First-principles data

- B8 AlAs: PW91 (remark: doubtful: it includes the strain energy of another functional's geometry) relative total energy (Pa-3 phase taken as zero) 115.8 meV atom⁻¹